Simulation summary

[MACE-MPA-0 (machine-learned potential)] CoPt4Ni8 in C2/m: G_VRH = 87.60 GPa, Young's modulus (Voigt–Reuss–Hill average) = 231.9 GPa, νH = 0.324, longitudinal sound speed in the polycrystalline material = 5.025 km/s, transverse elastic wave velocity in the polycrystal = 2.566 km/s, θD from the mean sound velocity = 368.2 K
[r2SCAN meta-GGA] B4NP2As in P3m1, pressurized to 5 GPa: volume per atom = 10.5 Å³ per atom
[GW (G₀W₀@r2SCAN)] TlPbCl3 in Pnma: calculated energy band gap = 4.15 eV
[r2SCAN+rVV10] ordered MnClBr0.5I0.5 in R3m, +0.5% [0001] uniaxial strain: average transverse strain = -0.060 %
[PET-OMat-S (machine-learned potential)] LuWO4 in C2/c (remark: without LO-TO splitting): highest-frequency Γ mode without LO–TO splitting = 767 cm^-1
[r2SCAN meta-GGA] Hf2Ti2NbN5 in R-3m, +1.2% biaxial strain in the (0001) plane: volume per atom = 10.8 Å³ per atom
[SCAN] BaVNiP2 in I-4m2, +2% (001) biaxial strain: mean density of states in a window of roughly ±0.2 eV centred on EF = 0.301 states/eV per atom, spin polarisation near the Fermi level = 60.61 %, maximum local spin moment = 1.302 Bohr magnetons
[MACE-MPA-0 (machine-learned potential)] Mn4Fe4Ni in I4/mmm: elastic stiffness c44 = 129.6 GPa, νH = 0.228
[WC] Fe9Al8In4 in P1, +2.25% (100) biaxial strain: mean density of states in a window of roughly ±0.4 eV centred on EF = 0.636 states/eV per atom, spin polarisation near the Fermi level = -37.84 %, maximum local spin moment = 2.091 Bohr magnetons
[r2SCAN+rVV10] HfSnSSe3 in Cm: E_f = -0.99 eV/atom
[PET-OMAD-S (machine-learned potential)] BeZn4Se5 in I-4: E_f = -0.69 eV/atom
[PET-MAD-S 1.6 (machine-learned potential)] Sb2Au2Sn in P3m1: E_f = 0.08 eV/atom
[GAM] MgPb5Se2Te4 in P3m1: direction-averaged hole mass mh (harmonic mean) = 0.532 m_e, elastic stiffness c11 = 31.44 GPa, elastic stiffness c12 = 34.59 GPa, elastic stiffness c13 = 12.28 GPa, elastic stiffness c33 = 21.65 GPa
[BEEF-vdW] TaNi6Cd in P4/mmm: mean density of states in a window of roughly ±0.2 eV centred on EF = 0.887 states/eV per atom
[r2SCAN+rVV10] GePt2S4Se2 in P3m1, on the lattice of SnPt2S4Se2: median energy of optical transitions = 2.944 eV
[PET-OMat-S (machine-learned potential)] VW3NiSi7 in Pmm2: volume per atom = 15.4 Å³ per atom